Simulation summary

1. AlIn3AsSb3 in Cm: DFT (r2SCAN) theoretical density 5.292 g/cc, mean distance to the closest neighbouring atom 2.629 Å, lattice parameter along the a axis 8.961 Å, b-axis lattice constant 8.982 Å, c 7.737 Å, angle β between the conventional lattice vectors a and c 125.1 °
2. Hg1 I2 O2 Sn1 Sr1 in Cm, no. 8: hybrid DFT (HSE06) calculated bandgap 2.8 eV
3. rock-salt InP in Fm-3m, -0.75% uniaxial strain along [111]: DFT-LDA near-Fermi-level density of states (DOS, window half-width ≈ 0.2 eV) 0.549 states/eV per atom, mean Fermi velocity ⟨vF⟩ 7.548 10⁵ m/s, strain energy 0.325 meV atom⁻¹, uniaxial stress σ (positive in tension) -0.730 GPa
4. Ca1 H6 Lu1 Na1 in P-6, no. 174: hybrid DFT (HSE06) calculated direct band gap 4.777 eV
5. Ga5 In1 N1 P1 Sb4 in Pmm2, no. 25: DFT (PBEsol) calculated bandgap 0.0 eV
6. α-Zn2V2O7 in C2/c: DFT (PBEsol) calculated bandgap 2.5 eV
7. InAl4P4Sb in R3m: hybrid DFT (HSE06) calculated bandgap 1.0 eV
8. S1 Sn1 Y2 in R-3m, no. 166, cell parameters taken from Y2GeS: DFT (r2SCAN) (remark: without LO-TO splitting) highest phonon wavenumber at q = 0 (without LO–TO splitting) 277 cm⁻¹
9. Ag2 Cl6 Pb1 Sn1 in R3, no. 146: DFT (PBEsol) V/N 27 Å³ per atom
10. H5 In1 K2 in P4/mmm, no. 123: MS2 calculated direct band gap 2.053 eV
11. ordered W0.5Mo0.5Te0.75S0.75Se0.5 in Pm, no. 6: DFT-LDA hole conductivity effective mass (directional harmonic mean) 1.123 m0
12. L12-ordered CrPt3, (110) biaxial strain, ε = +0.75%: PET-OMat-S (machine-learned potential) softest optical mode frequency at q = 0 (negative if unstable) 107.3 cm⁻¹
13. LiScSeTe in P3m1: WC V/N 25 Å³ per atom
14. YTe2 in P4/nmm: DFT (PBEsol) (remark: doubtful) near-Fermi-level density of states (DOS, window half-width ≈ 0.4 eV) 0.186 states/eV per atom
15. As1 B1 Ga2 In1 P3 in Cm, no. 8: PET-OMat-S (machine-learned potential) Hill shear modulus 43.71 GPa, VRH-averaged elastic modulus E 109.6 GPa, highest zone-center phonon frequency of the computed cell 599.5 cm⁻¹, mixing energy relative to InGa2BAs4 and InGa2BP4 in the Cm structure 34.62 meV atom⁻¹, Poisson's ratio νH in the Hill approximation 0.254, hardness (Vickers, empirical estimate) 6.600 GPa
16. Ni6Zn2N in P4/mmm: SG4 V/N 11 Å³ per atom
17. Ca2Os2Ge2C in C2/m: DFT (r2SCAN) V/N 18 Å³ per atom
18. Al4 N3 P1 in Pmm2, no. 25: DFT-LDA near-Fermi-level density of states (DOS, window half-width ≈ 0.2 eV) 0.092 states/eV per atom
19. Mo1 Ta3 in Cmcm, no. 63: DFT (r2SCAN) theoretical density 15.28 g/cc, mean distance to the closest neighbouring atom 2.800 Å, lattice parameter along the a axis 6.545 Å, b-axis lattice constant 9.200 Å, c 4.612 Å, average Ta-site bond length (first coordination sphere) 2.913 Å
20. Ba2 Co1 Ga1 in R3m, no. 160, +1% strain along [11-20], no Poisson relaxation: PBEsol+DMFT largest long-lived d-shell local moment in the paramagnetic state 0.372 Bohr magnetons, largest instantaneous d-shell moment m_inst 1.451 Bohr magnetons, effective mass enhancement 1.274
21. Mg2ZnO3 in Immm: r2SCAN+D3(BJ) highest zone-center phonon frequency of the computed cell 577.0 cm⁻¹
22. Ga1 Ti1 Zr4 in P4/mmm, no. 123: DFT (PBEsol) elastic constant C33 133.9 GPa, elastic constant C44 46.32 GPa, direction-averaged Drude plasma frequency 4.192 eV, ħω_p,ab 4.643 eV, Drude plasma frequency for light polarized along c 3.099 eV, ρ0λ averaged over transport directions 10.24 10⁻¹⁶ Ω m²
23. C1 Zr2 in P-31m, no. 162: r2SCAN-L near-Fermi-level density of states (DOS, window half-width ≈ 0.2 eV) 1.010 states/eV per atom
24. F6 Li1 Ru1 in R-3, no. 148: SevenNet-l3i5 (machine-learned potential) (remark: without LO-TO splitting) highest phonon wavenumber at q = 0 (without LO–TO splitting) 633 cm⁻¹
25. Ag1 Ga3 Sr2 in P-6m2, no. 187: DFT (PBEsol) resistivity–mean free path product in the basal plane 14.08 10⁻¹⁶ Ω m², c-axis resistivity scaling figure of merit (ρ0λ) 12.99 10⁻¹⁶ Ω m², Poisson's ratio νH in the Hill approximation 0.278, speed of sound (longitudinal, polycrystalline) 3.525 km/s, polycrystalline transverse sound velocity 1.955 km/s, ΘD (elastic) 222.0 K
26. Au2 Hf3 in I4/mmm, no. 139: PET-OMAD-S (machine-learned potential) elastic constant C44 84.77 GPa, Poisson's ratio νH in the Hill approximation 0.303, speed of sound (longitudinal, polycrystalline) 3.578 km/s, polycrystalline transverse sound velocity 1.902 km/s, ΘD (elastic) 235.1 K
27. Ru3 W5 in Cmmm, no. 65: hybrid DFT (HSE06) formation energy 0.1 eV per atom
28. kesterite Cu2ZnSnSe4 in I-4, +1.5% shear strain between [110] and [001]: DFT (PBEsol) softest optical mode frequency at q = 0 (negative if unstable) 58.86 cm⁻¹
29. B19 MoRh: WC V/N 14 Å³ per atom
30. In3GaSe3S in Cm: SevenNet-0+D3(BJ) (machine-learned potential) softest optical mode frequency at q = 0 (negative if unstable) 31.84 cm⁻¹
31. Br5 Cd1 Cl1 Ir1 Rb1 in P1, no. 1: DFT (PBEsol) K0 15 GPa
32. Ir1 Pt3 in I4/mmm, no. 139: DFT (r2SCAN) formation energy 0.1 eV per atom